Calculated properties

Within r2SCAN meta-GGA, Cs2TiI2Br4 (I4/mmm) is found to have a mean electronic relative permittivity of 3.917 and a long-wavelength refractive index (mean over directions) of 1.979.

Within r2SCAN meta-GGA, RbAgNa$_{2}$SeS (Imm2) (remark: doubtful) is found to have a mean electronic relative permittivity of 5.150 and a long-wavelength refractive index (mean over directions) of 2.269.

Na$_{2}$CdSnSe$_{2}$S$_{2}$ (C2) was studied in GGA-PBEsol, where its mean electronic relative permittivity equals 5.096 and its long-wavelength refractive index (mean over directions) equals 2.257.

MgPb2SnS4 (C2/m) was studied in GGA-PBEsol (remark: doubtful), where its mean electronic relative permittivity equals 14.74, its mean lattice thermal conductivity at 300 K equals 1.477 W/(m K), its mean lattice thermal conductivity at 300 K with a single isotope of each element equals 1.480 W/(m K) and its long-wavelength refractive index (mean over directions) equals 3.840.

In the lab, SrTiO3 (Pm-3m) shows an electronic permittivity of 6.1 (refractive index squared) and a refractive index of 2.409 (single crystal, at 589 nm, Verneuil boule). SrTiO$_{3}$ (strontium titanium oxide) (P2$_{1}$/m) was studied in r2SCAN meta-GGA, where its mean electronic relative permittivity equals 3.351 and its long-wavelength refractive index (mean over directions) equals 1.831.

ordered MgSe$_{0.75}$Te$_{0.25}$ (Cm) was studied in EV93, where its mean electronic relative permittivity equals 4.493 and its long-wavelength refractive index (mean over directions) equals 2.120.

Zn$_{2}$OS (I$\bar{4}$2d) was studied in GGA-PBEsol (remark: doubtful), where its mean electronic relative permittivity equals 5.938 and its long-wavelength refractive index (mean over directions) equals 2.437.

Within GGA-PBEsol, ScCu$_{3}$In$_{2}$O$_{6}$ (P$\bar{3}$m1) (remark: doubtful) is found to have a mean electronic relative permittivity of 5.756, a mean lattice thermal conductivity at 300 K of 16.89 W/(m K), a lattice thermal conductivity across the c axis at 300 K of 16.36 W/(m K), a lattice thermal conductivity along the c axis at 300 K of 17.97 W/(m K), a mean lattice thermal conductivity at 300 K with a single isotope of each element of 17.19 W/(m K) and a long-wavelength refractive index (mean over directions) of 2.399.

SrSn$_{2}$Se$_{3}$ (Immm) was studied in GGA-PBEsol (remark: doubtful), where its mean electronic relative permittivity equals 18.68 and its long-wavelength refractive index (mean over directions) equals 4.322.

ordered Cs$_{0.5}$Rb$_{0.5}$KAuSb (Pm) ((001) in-plane biaxial strain of -1%) was studied in GGA-PBEsol (remark: doubtful), where its mean electronic relative permittivity equals 7.731 and its long-wavelength refractive index (mean over directions) equals 2.780.

HgAl$_{4}$As$_{4}$Se (R3m) was studied in GGA-PBEsol (remark: doubtful), where its mean electronic relative permittivity equals 10.08 and its long-wavelength refractive index (mean over directions) equals 3.174.

Within r2SCAN meta-GGA, Ca3SSe2 (Immm) is found to have a mean electronic relative permittivity of 4.920 and a long-wavelength refractive index (mean over directions) of 2.218.

Within GGA-PBEsol, Ba$_{2}$LaTaO$_{6}$ (C2/m) is found to have a mean electronic relative permittivity of 4.735 and a long-wavelength refractive index (mean over directions) of 2.176.

ZnAl$_{2}$TiO$_{6}$ (R3) was studied in GGA-PBEsol, where its mean electronic relative permittivity equals 4.632, its long-wavelength refractive index (mean over directions) equals 2.152 and its birefringence (extraordinary less ordinary index) equals -0.098.

Within r2SCAN meta-GGA, Na$_{3}$Ag$_{3}$Sb$_{2}$ (R$\bar{3}$m) (remark: doubtful) is found to have a mean electronic relative permittivity of 13.15 and a long-wavelength refractive index (mean over directions) of 3.626.

ordered Al$_{0.25}$In$_{0.75}$P (P$\bar{4}$3m) was studied in GGA-PBEsol (remark: doubtful), where its mean electronic relative permittivity equals 10.29 and its long-wavelength refractive index (mean over directions) equals 3.208.

ordered CaAs$_{0.25}$P$_{2.75}$ (P1) was studied in GGA-PBEsol (remark: doubtful), where its mean electronic relative permittivity equals 12.36 and its long-wavelength refractive index (mean over directions) equals 3.516.

CsAcSeS (P2/m) was studied in GGA-PBEsol, where its mean electronic relative permittivity equals 4.859 and its long-wavelength refractive index (mean over directions) equals 2.204.

Rb$_{2}$ZrCl$_{2}$I$_{4}$ (C2/m) was studied in GGA-PBEsol, where its mean electronic relative permittivity equals 4.239 and its long-wavelength refractive index (mean over directions) equals 2.059.

Ag2SiS3 (Cc) (-1% uniaxial strain along [010]) was studied in r2SCAN+D3(BJ)-ATM, where its mean electronic relative permittivity equals 6.247 and its long-wavelength refractive index (mean over directions) equals 2.499.

Rb$_{2}$LiAlF$_{6}$ (P$\bar{3}$m1) was studied in DFT-LDA, where its mean electronic relative permittivity equals 2.025, its long-wavelength refractive index (mean over directions) equals 1.423 and its birefringence (extraordinary less ordinary index) equals -0.006.

Within GGA-PBEsol, Ti$_{3}$Pt$_{3}$GeSi$_{2}$ (Imm2) (remark: doubtful) is found to have a mean electronic relative permittivity of 18.35, a mean lattice thermal conductivity at 300 K of 23.93 W/(m K), a mean lattice thermal conductivity at 300 K with a single isotope of each element of 24.50 W/(m K) and a long-wavelength refractive index (mean over directions) of 4.284.

Within GGA-PBEsol, LuAsS2 (Cm) (remark: doubtful) is found to have a mean electronic relative permittivity of 8.101 and a long-wavelength refractive index (mean over directions) of 2.846.

La2SnSe4 (C2/m) was studied in r2SCAN meta-GGA, where its mean electronic relative permittivity equals 8.009 and its long-wavelength refractive index (mean over directions) equals 2.830.